Al₂PtRh [#65] (lattice parameters set to RhNiAl₂ values) was studied in HSE06 (remark: doubtful: it relaxed to a cell whose proportions differ from the given one's by over 8%; without LO-TO splitting), where its top optical phonon equals 394 cm-1.

CrO [#131] was studied in r²SCAN (remark: not the ground state; without LO-TO splitting), where its top optical phonon equals 668 cm-1.

GaTaV₂ [#123] was studied in HSE06 (remark: without LO-TO splitting), where its top optical phonon equals 283 cm-1.

LiPdSiY [#216] was studied in r²SCAN (remark: without LO-TO splitting), where its top optical phonon equals 351 cm-1.

Within r²SCAN, BiCdFSr [#129] (uniaxial [110] strain of +2%, laterally clamped) (remark: without LO-TO splitting) is found to have a top optical phonon of 217 cm-1.

Within r²SCAN, C [Fd-3m] (+1.5% shear strain between [110] and [001]) (remark: without LO-TO splitting) is found to have a top optical phonon of 1343 cm-1. Measurements on unstrained C (diamond, Fd-3m) find a highest zone-centre phonon of 1332 cm⁻¹ (single crystal, T2g, Raman).

Within GGA-PBEsol, TaSi2 [Fddd] (remark: without LO-TO splitting) is found to have a top optical phonon of 420 cm-1.

Hf2MoSiC4 [P3m1] was studied in PET-OMAD-S (machine-learned potential) (remark: without LO-TO splitting), where its top optical phonon equals 736 cm-1.

O₅PbSrZr [#2] was studied in SevenNet-0 (machine-learned potential) (remark: without LO-TO splitting), where its top optical phonon equals 701 cm-1.

Ca₃MgN [#221] was studied in HSE06 (remark: without LO-TO splitting), where its top optical phonon equals 270 cm-1.

ordered Mg₀.₂₅Hg₀.₂₅Zn₀.₅Se [#115] (biaxial ε∥ = -3%, (001) plane) was studied in PET-OMat-S (machine-learned potential) (remark: without LO-TO splitting), where its top optical phonon equals 321 cm-1.

GaZr₅ [#65] was studied in r²SCAN (remark: without LO-TO splitting), where its top optical phonon equals 189 cm-1.

Within r²SCAN, CGe₁₃ [#119] (remark: without LO-TO splitting) is found to have a top optical phonon of 471 cm-1.

Ta2AlCo5 [C222] (+2.4% uniaxial strain along [100], other dimensions held) was studied in GGA-PBEsol (remark: without LO-TO splitting), where its top optical phonon equals 375 cm-1.

ordered SnS₀.₂Se₀.₄Te₀.₄ [#160] (lattice parameters set to Ge₅SSe₂Te₂ values) was studied in GGA-PBEsol (remark: without LO-TO splitting), where its top optical phonon equals 240 cm-1.

Ir₂Ni [#164] was studied in LDA (remark: without LO-TO splitting), where its top optical phonon equals 281 cm-1.

CaO₃Sn [#148] (uniaxial [112̄0] strain of -3%, laterally clamped) was studied in MACE-MPA-0 (machine-learned potential) (remark: without LO-TO splitting), where its top optical phonon equals 605 cm-1.

Br₂ClCs₃ [#63] was studied in GGA-PBEsol (remark: without LO-TO splitting), where its top optical phonon equals 111 cm-1.

Within r²SCAN, AuMoZr₂ [#123] (remark: without LO-TO splitting) is found to have a top optical phonon of 228 cm-1.

YGe3 [Cmcm] (+2.4% biaxial strain in the (010) plane) was studied in GGA-PBEsol (remark: without LO-TO splitting), where its top optical phonon equals 251 cm-1.

Within PET-OMAD-S+D3(BJ) (machine-learned potential), AlSe [#166] (lattice parameters set to AlTe values) (remark: without LO-TO splitting) is found to have a top optical phonon of 426 cm-1.

Within r²SCAN, B₆FeTi₂ [#166] (remark: without LO-TO splitting) is found to have a top optical phonon of 893 cm-1.

L10 PdCu [P4/mmm] was studied in GGA-PBEsol (remark: without LO-TO splitting), where its top optical phonon equals 223 cm-1.

MnP₄Ru [#10] was studied in GGA-PBEsol (remark: without LO-TO splitting), where its top optical phonon equals 456 cm-1.

Li4OBrI [I4mm] was studied in SevenNet-l3i5 (machine-learned potential) (remark: doubtful: it relaxed to a cell whose proportions differ from the given one's by over 8%; without LO-TO splitting), where its top optical phonon equals 553 cm-1.

AuMgZn₂ [#139] was studied in HSE06 (remark: without LO-TO splitting), where its top optical phonon equals 261 cm-1.

OSiTi₄ [#10] was studied in r²SCAN (remark: without LO-TO splitting), where its top optical phonon equals 624 cm-1.

Within LDA, As₂CaZn₂ [#164] (remark: without LO-TO splitting) is found to have a top optical phonon of 220 cm-1.

Within GGA-PBEsol, CdS₃Zn₂ [#156] (biaxial ε∥ = +1.6%, (112̄0) plane) (remark: without LO-TO splitting) is found to have a top optical phonon of 328 cm-1.

MgNb₂Ni₃ [#123] (biaxial ε∥ = +0.8%, (001) plane) was studied in GGA-PBEsol (remark: without LO-TO splitting), where its top optical phonon equals 288 cm-1.

Within GGA-PBEsol, Bi₂NOSc₄Zr₂ [#139] (remark: without LO-TO splitting) is found to have a top optical phonon of 472 cm-1.

Within GGA-PBEsol, Au₂Mn [#71] (lattice parameters set to MnPt₂ values) (remark: without LO-TO splitting) is found to have a top optical phonon of 250 cm-1.